{"compound": "hexagonal LaP4Rh6", "space_group": "P-6m2, no. 187", "method": "r2SCAN", "volume [Å3/atom]": 14.6}
{"compound": "Ca2Pt4Ga3Al", "space_group": "P-4m2", "method": "r2SCAN", "remark": "metallic, and in good metals electrons carry most of the heat", "B/G": 3.32, "longitudinal acoustic velocity [km/s]": 4.13, "transverse speed of sound [km/s]": 1.91, "average sound velocity [km/s]": 2.16, "ΘD [K]": 243, "amorphous limit of the lattice thermal conductivity [W/mK]": 0.63}
{"compound": "tetragonal CuSb2Tb", "space_group": "P4/nmm, no. 129", "method": "r2SCAN", "terbium 5d density of states at the Fermi energy per eV per terbium atom": 0.25, "copper 3d density of states at the Fermi energy per eV per copper atom": 0.096, "antimony 5s density of states at the Fermi energy per eV per antimony atom": 0.029, "antimony 5p density of states at the Fermi energy per eV per antimony atom": 0.36}
{"compound": "monoclinic C15H9NO6", "space_group": "P21/m, no. 11", "method": "r²SCAN+rVV10", "volume [Å3/atom]": 10.3}
{"compound": "tetragonal AlIr5V4", "space_group": "P4/mmm, no. 123", "method": "r2SCAN", "ΔEf [eV atom⁻¹]": -0.66}
{"compound": "monoclinic Nb3Ta6Zn", "space_group": "P21/m, no. 11", "method": "r2SCAN", "Vzz at the Zn nucleus [×10²¹ V/m²]": 0.68, "electric field gradient asymmetry η at the zinc nucleus": 0.09, "magnitude of the Zn quadrupole coupling constant [MHz]": 2.00, "maximum zinc nuclear quadrupole resonance (NQR) frequency [MHz]": 0.600}
{"compound": "tetragonal Eu2GeNi4Si3", "space_group": "P4mm, no. 99", "method": "r2SCAN", "mean atoms-in-molecules (AIM) basin volume for Eu [Å³]": 17.5, "mean atoms-in-molecules (AIM) basin volume for Ni [Å³]": 14.1, "mean atoms-in-molecules (AIM) basin volume for Ge [Å³]": 18.4, "mean atoms-in-molecules (AIM) basin volume for Si [Å³]": 16.3}
{"compound": "orthorhombic AgS3TlU", "space_group": "Cmcm, no. 63", "method": "r²SCAN+rVV10", "effective density of states in the valence band at 300 K [cm^-3]": 7.2e+19, "VB1–VB2 splitting in the spin channel of the VBM [eV]": 0.00, "energy separation between the spin-up and spin-down valence-band maxima [eV]": 0.88}
{"compound": "K2PuBr2Cl4", "space_group": "C2/m", "method": "r²SCAN+rVV10", "volume magnetization μ0M [T]": 0.17}
{"compound": "rhombohedral Br6Rb2ScTl", "space_group": "R-3, no. 148", "method": "r²SCAN+rVV10", "energy spacing of the two uppermost valence bands [eV]": 0.48}
{"compound": "tetragonal CaPt2ScZn", "space_group": "I-4m2, no. 119", "method": "r2SCAN", "ΔEf [eV atom⁻¹]": -0.98}
{"compound": "triclinic C20H20N6O8Zn", "space_group": "P-1, no. 2", "method": "HSE06", "calculated Eg [eV]": 3.85}